{"compound": "monoclinic AlMn₂AgTe₄", "space_group": "C2, no. 5", "method": "r2SCAN+rVV10", "total magnetic moment per atom [Bohr magnetons per atom]": 0.00}
{"compound": "rhombohedral Y₃O₃TeCl", "space_group": "R3m, no. 160", "method": "DD-RSH-CAM with spin-orbit coupling", "computed electronic band gap [eV]": 1.80}
{"compound": "rhombohedral MnCs₄Cl₆(011̄2) surface", "space_group": "R3̄c, no. 167", "method": "r2SCAN+U+rVV10", "surface energy γ [J/m2]": 0.30}
{"compound": "monoclinic Bi₅In₂Cd₂Li₅", "space_group": "C2/m, no. 12", "method": "r2SCAN+rVV10", "total magnetic moment per atom [Bohr magnetons per atom]": 0.00}